{"formula": "RePO5", "sg": "C2/c", "xc": "r2SCAN", "average Bader volume per Re atom [Å^3]": 10.3, "average Bader volume per P atom [Å^3]": 2.8, "average Bader volume per O atom [Å^3]": 14.9}
{"formula": "Zr4TaIn3", "sg": "I4/mmm", "xc": "r2SCAN", "formation energy from the elements [eV/atom]": -0.29}
{"formula": "Ce3N4", "sg": "R-3m", "xc": "r2SCAN+SOC", "VB spin splitting [meV]": 0.00, "α (VB spin splitting) [eV Å]": 0.00, "spin splitting of the conduction band [meV]": 0.00, "linear spin-splitting coefficient of the conduction band [eV Å]": 0.00}
{"formula": "Sr2W3O10", "sg": "C2/m", "xc": "r2SCAN+U", "formation energy from the elements [eV/atom]": -2.57}